Cd3Hg2SeS4 (Imm2) by PET-MAD-S 1.6 (machine-learned potential) → K_0 55 GPa
Cu1 Fe1 Pd3 (Cmcm) by PET-OMat-S (machine-learned potential) → K_0 153 GPa
Fe1 Mn4 Ni5 (P4/mmm) by GGA-PBEsol → K_0 178 GPa
Ir5 Ru1 Si4 Ta2 (I4/mmm) by GGA-PBEsol → K_0 289 GPa
Al5 Co1 Ni1 Ru3 (P4mm) by MACE-MPA-0 (machine-learned potential) → K_0 182 GPa
Cu6 Ta1 Ti2 (P6/mmm) by PET-MAD-S 1.6 (machine-learned potential) → K_0 138 GPa
Hf5 Rh1 Sb2 (I4/mcm) by PET-MAD-S 1.6 (machine-learned potential) → K_0 121 GPa
Pd3Te2Se2 (Cm) by GGA-PBEsol → K_0 94 GPa